Computed values

Calculations on the recoil ejection of O from the surface of pristine monoclinic ZrO2(-111) (outward normal impulse on the oxygen atom, bound to the surface via 3 zirconium neighbors and recessed 0.45 Å from the highest atom, recoil energy 10.53 eV, one trajectory in a 1.33 nm² cell at 0 K) with r²SCAN molecular dynamics yield a local magnetic moment in the atomic spheres of the O at 56.19 fs of 1.25 μ_B and a local magnetic moment in the atomic spheres of the O at 70.68 fs of 1.28 μ_B.

With RPBE//rev-vdW-DF2, we obtain for the H-transfer step from adsorbed CH3NC(CH3)NC to the Ru(10-15) surface, CH3NC(CH3)NC* → CH2NC(CH3)NC* + H* (remark: not checked against measurements) an energy of reaction with all species adsorbed separately of -0.14 eV.